corundum (Al$_{2}$O$_{3}$), silver in an interstitial position (Ag$_{\mathrm{i}}$), in the lowest form on its migration path / GGA-PBEsol (remark: a rival form or path lies close; not checked against measurements) / lowest principal value of the elastic dipole tensor for q = +1, E$_{F}$ = E$_{VBM}$ (positive = expansive) 24.8 eV / intermediate principal component of the defect elastic dipole in charge state +1, Fermi energy at the valence-band maximum, positive for a defect that expands the host 28.0 eV / highest elastic dipole principal value for the defect with charge +1, Fermi level at the top of the valence band (expansion positive) 45.9 eV
c-In$_{2}$O$_{3}$, hydrogen–oxygen complex (H$_{\mathrm{i}}$–O$_{\mathrm{i}}$), in its lowest form at each charge / r²SCAN (remark: the pair may not be bound; the supercell may bias an open shell's anisotropy; not checked against measurements) / lowest principal value of the elastic dipole tensor for q = +2, E$_{F}$ = E$_{VBM}$ (positive = expansive) 11.2 eV / intermediate principal component of the defect elastic dipole in charge state +2, Fermi energy at the valence-band maximum, positive for a defect that expands the host 14.4 eV / highest elastic dipole principal value for the defect with charge +2, Fermi level at the top of the valence band (expansion positive) 18.3 eV
monoclinic Ga$_{2}$O$_{3}$, germanium–oxygen complex (Ge$_{\mathrm{Ga}}$–O$_{\mathrm{i}}$), in its lowest form at each charge / HSE06 (remark: the pair may not be bound; the supercell may bias an open shell's anisotropy; not checked against measurements) / lowest principal value of the elastic dipole tensor for q = +2, E$_{F}$ = E$_{VBM}$ (positive = expansive) 6.3 eV / intermediate principal component of the defect elastic dipole in charge state +2, Fermi energy at the valence-band maximum, positive for a defect that expands the host 10.1 eV / highest elastic dipole principal value for the defect with charge +2, Fermi level at the top of the valence band (expansion positive) 14.9 eV
4H-SiC in P6$_{3}$mc, indium-on-silicon substitution (In$_{\mathrm{Si}}$), in its lowest form at each charge / DD-r2SCAN (remark: not checked against measurements) / P$_{min}$ (q = 0), lowest principal value of the elastic dipole tensor P$_{ij}$ (P > 0 for expansion) 10.2 eV / intermediate eigenvalue of the elastic dipole tensor in charge state 0 (positive for lattice expansion) 17.4 eV / elastic dipole tensor, max. principal value (q = 0, > 0 for expansion) 17.7 eV
zinc-blende Si$_{0.5}$Ge$_{0.5}$, phosphorus–phosphorus complex (P$_{\mathrm{Ge}}$–P$_{\mathrm{Si}}$), an ordered alloy, in its lowest form at each charge / r²SCAN (remark: not checked against measurements) / lowest principal value of the elastic dipole tensor for q = +1, E$_{F}$ = E$_{VBM}$ (positive = expansive) -5.0 eV / intermediate principal component of the defect elastic dipole in charge state +1, Fermi energy at the valence-band maximum, positive for a defect that expands the host -5.0 eV / highest elastic dipole principal value for the defect with charge +1, Fermi level at the top of the valence band (expansion positive) 5.8 eV
monoclinic InGaZnO$_{4}$ in P2/m, gallium–oxygen complex (Ga$_{\mathrm{Zn}}$–O$_{\mathrm{i}}$), with its cations ordered, in its lowest form at each charge / r²SCAN (remark: not checked against measurements) / lowest principal value of the elastic dipole tensor for q = -1, E$_{F}$ = E$_{VBM}$ (positive = expansive) 2.5 eV / intermediate principal component of the defect elastic dipole in charge state -1, Fermi energy at the valence-band maximum, positive for a defect that expands the host 14.3 eV / highest elastic dipole principal value for the defect with charge -1, Fermi level at the top of the valence band (expansion positive) 17.2 eV
HfO2 in Pca21, F on O's site, in its lowest form at each charge / DD-r2SCAN (remark: not checked against measurements) / lowest principal value of the elastic dipole tensor for q = -1, E$_{F}$ = E$_{VBM}$ (positive = expansive) -1.7 eV / intermediate principal component of the defect elastic dipole in charge state -1, Fermi energy at the valence-band maximum, positive for a defect that expands the host 4.1 eV / highest elastic dipole principal value for the defect with charge -1, Fermi level at the top of the valence band (expansion positive) 16.5 eV
β-Si$_{3}$N$_{4}$, silicon–hydrogen complex (Si$_{\mathrm{N}}$–H$_{\mathrm{i}}$), in its lowest form at each charge / HSE06 (remark: the pair may not be bound; not checked against measurements) / lowest principal value of the elastic dipole tensor for q = +2, E$_{F}$ = E$_{VBM}$ (positive = expansive) 7.3 eV / intermediate principal component of the defect elastic dipole in charge state +2, Fermi energy at the valence-band maximum, positive for a defect that expands the host 38.7 eV / highest elastic dipole principal value for the defect with charge +2, Fermi level at the top of the valence band (expansion positive) 38.7 eV